DFT results

Pb2CdSeTe2 [C2/m], (110) surface, 4.2 Å film; r2SCAN; γ_surf 0.24 J/m^2
Sr3NBi [P6_3/mmc], (11-20) surface, 7.2 Å film; PBEsol; γ_surf 0.67 J/m^2
AgCuAl4 intermetallic [P3m1], (11-20) surface, 5.7 Å film; r2SCAN (remark: doubtful: the cells may differ in a second way, such as a distortion that only some of them made, so their differences needn't come from the stated change); γ_surf 1.01 J/m^2
Ca2PtAu intermetallic [P4/mmm], (110) surface, 12.4 Å film; HSE03 (remark: doubtful: it includes the strain energy of another functional's geometry); γ_surf 0.70 J/m^2
iron hafnium silicide (Fe2Hf3Si4) [C2/m], (010) surface, 7.8 Å film; r2SCAN (remark: doubtful: the reference from which the result counts may be unsound); γ_surf 1.97 J/m^2
TaRu [Cmmm], (010) surface, 10.1 Å film; HSEsol (remark: doubtful: it includes the strain energy of another functional's geometry); γ_surf 3.24 J/m^2
CaAg2SiSe4 [I222], (100) surface, 3.5 Å film; HSE06; γ_surf 0.19 J/m^2
InAl3P3Sb [R3m], (11-20) surface, 8.1 Å film; HSE06; γ_surf 0.68 J/m^2
rubidium potassium osmium oxide (RbK2OsO4) [I-4m2], (100) surface, 12.7 Å film; WC (remark: doubtful: it includes the strain energy of another functional's geometry); γ_surf 0.49 J/m^2
Ga2AlAsSe3 [Cm], (010) surface, 5.8 Å film; HSE06 (remark: doubtful: the cell's symmetry or starting geometry may have kept it from a lower structure); γ_surf 0.50 J/m^2
Ge5Te6 [C2/m], (110) surface, 17.5 Å film; PET-OMAD-S (machine-learned potential); γ_surf 0.25 J/m^2
Cu3SbTe4 [I-42m], (100) surface, 6.0 Å film; HSE06 (remark: doubtful: it includes the strain energy of another functional's geometry); γ_surf 0.47 J/m^2
Hf2MnB2 [P4/mbm], (101) surface, 8.7 Å film; SevenNet-l3i5 (machine-learned potential); γ_surf 2.94 J/m^2
barium calcium silver sulfide (Ba2CaAg2S4) [C2/m], (010) surface, 4.0 Å film; SOGGA (remark: doubtful: it includes the strain energy of another functional's geometry); γ_surf 0.51 J/m^2
silver manganese fluoride (Ag3MnF7) [Cm], (010) surface, 10.6 Å film; PBEsol; γ_surf 0.29 J/m^2
nickel copper telluride (NiCuTe) [F-43m], (110) surface, 10.2 Å film; OFR2 (remark: doubtful: it includes the strain energy of another functional's geometry); γ_surf 0.80 J/m^2